Computed values

optPBE-vdW gives SrLa2Al2Ge4 (space group P-1) (P-1 order) a calculated bandgap energy of 0.0 eV.